Q: What does r²SCAN+rVV10 give for the band of the symmetric C-H stretch of CH3 bonded to Si (one mode per cell) at the reacting site after the step SiH3CH3(g) → SiH2CH3* + H* (at an adatom and the nearest rest atom (bare Si and bare Si)) on clean Si(111)-2×2 with adatoms (1.5 nm² cell) (remark: the product may have lower forms)?
A: The harmonic frequency ω is 3018 cm^-1, the band position with Morse anharmonic correction is 2890 cm^-1 and the harmonic wavenumber with deuterium substituted for hydrogen is 2166 cm^-1.

Task: estimate the rev-vdW-DF2 result for dissociation of adsorbed CH2OH into HCHO* and H* on Si-terminated TaSi2(10-12).
Answer: O-H separation at the saddle point for the dissociating bond 1.43 Å, modulus of the imaginary harmonic frequency of the transition structure on a rigid slab 1284 cm^-1, net Bader charge on the adsorbate in the activated complex -1.14 e and ZPE difference between transition state and initial state -0.20 eV

Q: What does GGA-PBEsol give for the (7 7 -1) surface of Ag (Fm-3m) (unreconstructed, vicinal to (110)) (remark: not checked against measurements)?
A: The surface energy σ is 1.2 J/m².

Q: What does r²SCAN give for the 12 non-hydroxyl O atoms (those within 4 Å of the defect) at interstitial H (charge -1; as a hydroxyl; nearest metals Zn at 2.4 Å, Zn at 2.5 Å, In at 2.6 Å, In at 2.6 Å and In at 2.8 Å) in indium zinc oxide (amorphous, 1 In per 2 Zn) (remark: not checked against measurements; a learned potential made the glass; it may ionize in a larger cell; metals trap two of the electrons, and in HSE06 such forms are almost never as stable as charge +1; includes a lasting rearrangement of the glass; without the cell's charged background, about 0.2 eV higher per unit of positive charge)?
A: The site-averaged initial-state O 1s CLBE shift relative to the same sites without the defect is -0.08 eV.